DFT results

Task: estimate the LAK on r²SCAN geometries result for an In atom (bonded to 5 O; 3.62 Å from the defect) at an O vacancy (charge +2; the missing O was bonded to 4 In; nearest metals In at 2.1 Å, In at 2.2 Å, In at 2.4 Å, In at 2.8 Å and In at 3.6 Å) in amorphous In-Zn oxide (In:Zn = 5:1) (remark: such values missed their lab check, which had only other elements; a learned potential made the glass).
Answer: indium-115 quadrupolar coupling C_Q 165 MHz

Task: estimate the r2SCAN meta-GGA result for an In atom (bonded to 6 O at 2.08 to 2.41 Å) in amorphous phase of InGaZnO4 (3 K/ps quench) (no defects, quench #5) (remark: such values missed their lab check, which had only other elements; a learned potential made the glass).
Answer: indium-115 quadrupolar coupling C_Q 240 MHz and η (EFG) 0.60